Calculated properties

With DFT (r2SCAN), we obtain for Pd$_4$Ag$_3$ (Immm) (remark: −1.78 eV on another face) an adsorption energy of S by r2SCAN of -1.242 eV.
With the study of doping limits (r²SCAN, against HSE06's band edges), we obtain for CaBiO3 (R3) a n-type doping limit below the conduction-band bottom of 1.63 eV and a p-type doping limit above the valence-band top of 0.96 eV.
With r²SCANh, we obtain for Pb16ThTi7O32 (Cm) a magnetic moment of 0.0 μB per atom.
With r²SCAN+U, we obtain for the V$_{O}^{×}$ defect in AgMn$_6$(P$_3$O$_{10}$)(P$_2$O$_7$)$_2$ (P2$_1$/m) (O-rich chemical potentials) a formation energy of 4.0 eV.
With the study of a defect (r²SCAN, against HSE06's band edges), we obtain for interstitial F in Zn2TaN3 (Cmc21) a defect's formation energy in mid-gap, under the growth that favours it of 2.75 eV and an interstitial's formation energy in mid-gap, from its element of -1.14 eV.
With r²SCAN, from the Fermi surface, we obtain for AlZr$_3$N$_2$ (P6$_3$/mmc) a mean plasma frequency of 2.71 eV.
With DFT (r2SCAN), we obtain for GdZrP (I4/mmm) a density of 7.25 g/cm³, an energy above competing phases of 39 meV/atom, a cohesive energy of 5.54 eV/atom and a states at Fermi level of 0.49 per eV per atom.
With G0W0 from r²SCAN (with r²SCAN's spin-orbit coupling added), we obtain for Ba$_3$(BO$_3$)As (P6$_3$/mmc) a computed least direct gap by G0W0 with spin-orbit coupling of 3.01 eV and a computed excess of the least direct gap over the band gap by G0W0 with spin-orbit coupling of 0.09 eV.